DFT results

Task: estimate the DFT-r2SCAN result for PaRu2Tl in No. 225.
Answer: net moment 0.00 μB per atom

Q: What does DFT-r2SCAN give for Li5V3O8 in No. 5?
A: The net moment is 0.00 μB per atom.

Task: estimate the DFT-r2SCAN result for FeRh4Al3 in No. 139.
Answer: net moment 0.00 μB per atom

Task: estimate the r2SCAN+rVV10 result for SrCa2F6 in No. 71.
Answer: net moment 0.00 μB per atom

Task: estimate the DFT-r2SCAN result for Y2Ir2Sn in No. 127.
Answer: net moment 0.00 μB per atom

Q: What does r2SCAN+U give for Fe2P2O7 in No. 2?
A: The net moment is 0.00 μB per atom.

Task: estimate the DFT-PBE result for MnFe3Co4 in No. 229.
Answer: net moment 2.29 μB per atom

Task: estimate the HSEsol result for TlSrI3 in No. 161.
Answer: net moment 0.00 μB per atom